Calculated properties

Task: estimate the HISS result for the Na₂AuCoO₄(010) surface (space group #38) (9.0 Å thick layer) (remark: not the ground state).
Answer: magnetic moment 0.25 μB/atom

Q: What does HSE12s give for the TiFe₂Al₅(100) surface (space group #139) (3.9 Å thick layer)?
A: The computed band gap is 0.00 eV.

Q: What does GGA-PBEsol give for the MgLa₄Cu(101) surface (space group #123) (10.6 Å thick layer)?
A: The surface energy is 0.93 J/m2.

Q: What does HSEsol give for the Np₂Ni₂In(100) surface (space group #127) (10.5 Å thick layer) (remark: not the ground state)?
A: The magnetic moment is 1.63 μB/atom.

Q: What does r²SCAN give for a neutral Te vacancy (site 3 of 5) in Sn2Ge4SeTe5 (space group Pm) (24-atom cell)?
A: The mean outward shift of the defect site's first shell of neighbours is -0.155 Å and the largest shift of a host atom is 1.628 Å.

Task: estimate the r²SCAN result for the (110) surface of PtCu4 (space group I4/mmm) (7.7 Å film).
Answer: mean distance to the nearest neighbour 2.463 Å, distance between the film's outermost nuclei 5.850 Å and shortest distance between two atoms 2.430 Å

Q: What does SevenNet-0+D3(BJ) (machine-learned potential) give for calcium on the cadmium site in CdAs₂ (space group #98) (1 out of 16) (remark: doubtful: it relaxed to a cell whose proportions differ from the given one's by over 8%)?
A: The substitution energy is -1.83 eV.

Q: What does r²SCAN give for cadmium on the copper site (site 1 of 2) in kesterite Cu₂ZnSnSe₄ (1 out of 8)?
A: The lattice constant a is 5.764 Å, the lattice constant c is 11.46 Å, the mean distance from the doped site to its 4 nearest neighbours is 2.635 Å and the change in volume per atom is 2.993 %.